DFT results

Si substituting for Ti at the coincidence interface of C54 TiSi2(001) with Ta-terminated WC-type TaN(0001), one antisite atom per 1.38 nm², matched at 7:19 surface cells, rotated by 4.2°, TaN strained by -1.2% and -1.8%, with a the shortest axis and c the longest; r2SCAN meta-GGA (remark: not checked against measurements; an idealized interface, with no sites tried inside the TaN; the host has moments that may be an artifact; the conductor would break within itself first); free-surface segregation energy from a substitutional site in bulk TiSi2 (negative if bound) (antisite atom on the TaN fracture surface) -4.17 eV
P substituting for Ti at the coincidence interface of C54 TiSi2(001) with Ti-terminated TiN(111), solute density one per 1.38 nm², 7:19 coincidence cell, 4.2° rotation, TiN strained by -3.1% and -3.6%, cell setting with a shortest and c longest; r2SCAN meta-GGA (remark: not checked against measurements; an idealized interface, with no sites tried inside the TiN; the host has moments that may be an artifact; the interface was relaxed in a higher electronic state; the conductor would break within itself first); free-surface segregation energy from a substitutional site in bulk TiSi2 (negative if bound) (solute on the TiSi2 fracture surface) -4.86 eV